HSE run on a Ge dangling bond (backed by two Ge and one Si) near the interface of SiO2 on relaxed Si0.25Ge0.75(001), 0.5 Å into the Si0.25Ge0.75 from interface 2 (remark: one site in one model; one charge is only metastable; this method failed its lab check on Si and SiC) finished: optical (vertical) defect level for charge +1 → 0, referenced to the valence band edge of Si₀.₂₅Ge₀.₇₅ = -0.11 eV, Franck-Condon relaxation energy in charge state 0 after the vertical transition from +1 = 0.30 eV, mass-weighted structural difference between the equilibrium geometries in charge states +1 and 0 = 3.5 amu^½ Å